Computed values

| crystal | symmetry | case | theory | defect formation enthalpy ΔH_f [eV] |
|---|---|---|---|---|
| Hf4SSe4Te3 | P1 | neutral Se vacancy (site 2 of 4), 24-atom cell, from the pure elements | r2SCAN+D3(BJ) | 4.28 |